perovskite SrTiO3, (001) film at +2% biaxial strain, space group Ima2
functional: r2SCAN+rVV10
remark: not checked against measurements
strain energy relative to the stress-free cell: 34.2 meV per formula unit
mean in-plane stress (positive if tensile): 4.4 GPa

a free-standing (001) film of 4 cation layers cut from polar orthorhombic (Pca21) HfO2, polar axis c, with 1 × (F⁻ added on the positive face and O replaced by F on the negative face) per 26 Å² cell
functional: r2SCAN+rVV10
remark: not checked against measurements; rough, as the bare film leaves this phase
energy change from the bare film (per pair of charges put on the faces, taking up HF and giving off H2O, negative if favorable): -1.954 eV

non-crystalline Ga-Zn oxide of metal composition Ga:Zn = 2:1, O atom (neighbours Ga at 1.85 Å (which has 4 O), Ga at 1.87 Å (3 O), Zn at 2.17 Å (6 O); 2.92 Å from the defect) at an O vacancy (charge 0; the missing O was bonded to 2 Ga and 1 Zn; nearest metals Ga at 1.5 Å, Ga at 1.7 Å, Zn at 2.2 Å, Ga at 3.2 Å and Ga at 3.3 Å)
functional: r²SCAN
remark: such values missed their lab check; a learned potential made the glass
quadrupole coupling C_Q of ¹⁷O: -3.72 MHz
field-gradient asymmetry η: 0.63

Ta in place of one Si atom in the top plane of the Si-terminated PtSi(011) surface, axes b < a < c, Ta relaxes off the site
functional: BEEF-vdW on rescaled rev-vdW-DF2 geometries
remark: the same calculation in rev-vdW-DF2 missed its lab check on pure metals; a host atom moved far off its site
substitution energy (Ta taken from solid Ta, Si returned to solid Si): 2.29 eV
segregation energy (from the like site 5.1 Å deep, negative if this site is favored): 0.41 eV

gaseous GeMe2(NMe2)⁻, singlet, anion of: (dimethylamido)dimethylgermanium
functional: ωB97X-D3(BJ)
shortest Ge-C distance (center to ligand): 2.033 Å
longest Ge-C distance (center to ligand): 2.049 Å
Ge-N distance: 1.959 Å
C-Ge-C angle: 95 degrees
smallest C-Ge-N angle: 97 degrees
largest C-Ge-N angle: 99 degrees

melt-quenched amorphous InGaZnO₄ (quench rate 270 K/ps), O atom (neighbours Ga at 2.04 Å (which has 5 O), In at 2.08 Å (5 O), Zn at 2.17 Å (5 O), In at 2.21 Å (5 O); 3.84 Å from the defect) at an O vacancy holding one H (charge +1; as H on metal; the missing O was bonded to 2 In and 1 Ga; nearest metals Ga at 1.9 Å, In at 2.3 Å, In at 2.6 Å, Zn at 2.8 Å and In at 3.1 Å)
functional: HSE06 ΔSCF on r2SCAN geometries
remark: not checked against measurements; a learned potential made the glass; without the cell's charged background, about 0.2 eV higher per unit of positive charge
core-level O 1s binding-energy shift (relative to its element's mean in the defect-free film): -0.02 eV

(0001) face of beta-Si₃N₄ carrying 6.0 NH₂ and 6.0 NH groups per square nanometer, etch step (*N)2SnF2 + HCl(g) → (*N)SnClF2 + *NH (HCl breaking the Sn-N back bond; once the site has reacted with 1 HF; Sn in place of the reacting Si atom; the site also has a dative bond to *NH2), computational cell spanning 1.50 nm² in the surface plane
functional: HSE06-D3(BJ)//r2SCAN+rVV10 with a ωB97M-V cluster correction
remark: not checked against measurements
reaction energy (from the separated reactants to the product): -0.10 eV

CH₃CH(CH₃)CH₃ adsorbed on the Al-terminated Al₃Ta(110) surface
functional: r2SCAN+rVV10//rev-vdW-DF2
remark: the same calculation in rev-vdW-DF2 missed its lab check
adsorption energy (negative if bound): -0.35 eV
formation energy (against CH4(g) and H2(g)): 1.80 eV

polar orthorhombic (Pca21) HfO2 with Mg on 3.12% of the cation sites and compensating vacancies on 1.56% of the O sites, (001) film at +1% biaxial strain, one quasi-random Hf31MgO63 cell
functional: LDA
remark: not checked against measurements
lattice constant a: 5.226 Å
lattice constant b: 5.025 Å
lattice constant c: 4.976 Å

a-TiO₂ with an OH site density of 4.1 sites/nm², reaction O-[C4H12NSi]* + HfCl4 → O-HfCl3* + [C4H12NSi]Cl* at a full inhibitor layer of bis(dimethylamino)dimethylsilane (bound by SiMe2(NMe2)2 + H* → SiC4H12N* + C2H7N; 2.0 per nm²), A = 1.46 nm², P = 10 Pa
functional: transition-state theory on r2SCAN+rVV10
remark: not checked against measurements; one patch of a glass that a learned potential made; with estimated vibrations
log10 of the prefactor of the reaction from the adsorbed state in s⁻¹ (250 °C): 13.1
log10 of the rate constant of the reaction from the adsorbed state in s⁻¹ (250 °C): 2.8

ZnO (zinc monoxide), vacancy–N complex (V(O)–N(O)), charge 0, spin 1/2, about Cs symmetry, nucleus: O with 4 Zn at 1.95 to 1.99 Å, 1.95 Å from the atom with the most spin, mean of 2 alike
functional: HSE06
remark: this charge is never the stable one
net p spin on the atom (in its PAW sphere): 0.021 electrons

neutral In atom interacting with a neutral Au atom in vacuum, lowest electronic state obtained, classical binary collision, repulsive part of the potential only, energy in the centre-of-mass frame
functional: scalar-relativistic Hartree-Fock
remark: not checked against measurements
momentum-transfer cross section (at 100 eV): 5.84 Å²
momentum-transfer cross section (at 300 eV): 3.81 Å²
momentum-transfer cross section (at 1000 eV): 2.18 Å²
momentum-transfer cross section (at 3000 eV): 1.23 Å²

non-crystalline In-Zn oxide of metal composition In:Zn = 1:5, O atom (bonded to 1 In and 3 Zn at 1.97 to 2.17 Å), quenched structure 1, no defects
functional: r2SCAN with semicore states
remark: such values missed their lab check; a learned potential made the glass
quadrupole coupling C_Q of ¹⁷O: -1.75 MHz

Ru (elemental ruthenium) (P6₃/mmc), Ni replacing Ru at the 1/3⟨11-20⟩(0001) edge dislocation, Burgers vector b = 1/3⟨11-20⟩, dislocation line ∥ ⟨1-100⟩, glide plane (0001), defect spacing along the line 9.3 Å
functional: PBEsol
distance from Ni to its nearest atom (at the core): 2.45 Å
Löwdin charge of Ni (at the core): 0.42 e
distance of its best site from the core's centre: 1.5 Å
excess Voronoi volume of its best site in the clean core: -2.6 %

hydrogenated amorphous silicon, with 10% H (modelled as H12Si108), reaction Si-H + H2 → Si-H + H2 of one molecule with one Si-H bond, at one 1.5 Å bond picked for a low product, with the attacked Si bonded to 1 H and 3 Si, and the leaving H to 1 Si
functional: r2SCAN+rVV10
remark: not checked against measurements; a learned potential made the glass; some cells of the glass have a lower form; counted from a lower form of the glass
energy of the molecule beside the bond before it reacts (relative to the free gas and the empty glass): -0.13 eV

a parallel bilayer of MoSe2 sliding from AbA BcB to AbA CaC stacking, at -4% biaxial strain, sites lettered from the bottom, anions in capitals
functional: LDA
remark: not checked against measurements; the LDA lacks long-range dispersion
interlayer binding energy: 12.20 meV/Å²

gaseous GeH3(SH), name: (sulfanyl)germane
functional: ωB97M-V//ωB97X-D3(BJ)
remark: the ion is at best metastable
Ge 4p share of the extra electron's orbital in the relaxed anion: 39 %
S 3p share of the extra electron's orbital in the relaxed anion: 30 %
Ge 4s share of the extra electron's orbital in the relaxed anion: 16 %
H 1s share of the extra electron's orbital in the relaxed anion: 12 %
root-mean-square radius of the extra electron's orbital in the relaxed anion: 2.3 Å

a-Al₂O₃ with an OH site density of 7.2 sites/nm², reaction OH* + tBuCOOH → O2CtBu* + H2O (tBuCOOH = pivalic acid), cell footprint 1.11 nm²
functional: ωB97M-V//r2SCAN+rVV10
remark: not checked against measurements; one patch of a glass that a learned potential made; the slab has a lower form
reaction energy (from the separated reactants to the adsorbed products): -1.39 eV
reaction energy (from the separated reactants to the separated products, with the surface annealed): -0.53 eV

HF₂⁻-mediated Ge–Si bond scission in the SiGe model cluster GeH(GeH₃)(SiH₃)-SiH₃ in water, 3 more waters included explicitly, 1 mol dm⁻³ etchant, proceeds directly with no adduct
functional: B3LYP-D4/C-PCM
remark: this method missed its lab check; ωB97M-V's barriers for Ge and SiGe are far above those from measured etch rates
Gibbs energy rise at 25 °C (between the two points that set ωB97M-V's barrier): 180.5 kJ/mol

bare copper(111), (diisopropylamino)silane adsorbed on a full inhibitor layer of butanethiol (bound by BuSH → C4H9S* + ½ H2; 6.1 per nm²), cell footprint 1.48 nm²
functional: r2SCAN+rVV10
shortest distance from the molecule's Si to an inhibitor's H: 3.04 Å
height of the precursor's Si above the undisturbed layer's top heavy atom: 3.3 Å
net Bader charge of the adsorbed molecule: 0.01 e

a-SiO₂ with an OH site density of 4.1 sites/nm², reaction O-H* + Hf(NEtMe)4 → O-Hf(NEtMe)3* + HNEtMe (Hf(NEtMe)4 = tetrakis(ethylmethylamido)hafnium) at a full inhibitor layer of butylphosphonic acid (bound by BuPO3H2 + OH* → PC4H10O3* + H2O; 3.4 per nm²), less one molecule per cell,, cell footprint 1.45 nm²
functional: rev-vdW-DF2//r2SCAN+rVV10
remark: not checked against measurements; an unconfirmed saddle; one patch of a glass that a learned potential made; the slab has a lower form
transition-state energy (relative to the separated reactants): -0.49 eV
activation barrier (from the adsorbed state): 0.90 eV

the reaction CH3CHCH* → CH3CCH* + H* on Mo(321)
functional: rev-vdW-DF2
remark: not checked against measurements
reaction energy (each species adsorbed separately): -1.02 eV

(111) surface of silicon with one H atop every top-layer Si atom, etch step (*Si)3SiF + HF(g) → (*Si)2SiF2 + *SiH (HF breaking the Si-Si back bond), simulation cell with a 1.15 nm² cross-section parallel to the surface
functional: ωB97M-V//r2SCAN+rVV10 with a CCSD(T) cluster correction
remark: r2SCAN+rVV10 missed its lab check on barriers
activation barrier (from the adsorbed state): 2.16 eV
transition-state energy (relative to the separated reactants): 1.90 eV
reverse barrier: 2.45 eV

Sc/Ta co-substituted HfO₂ (monoclinic, P21/c) with cation fractions of 6.25% and 6.25%, respectively, fully relaxed Hf₂₈Sc₂Ta₂O₆₄ supercell, one special quasi-random structure
functional: r2SCAN+rVV10
mean Bader charge of Sc: 2.12 e
mean Bader charge of Hf: 2.72 e
mean Bader charge of Ta: 3.04 e
mean Bader charge of O: -1.35 e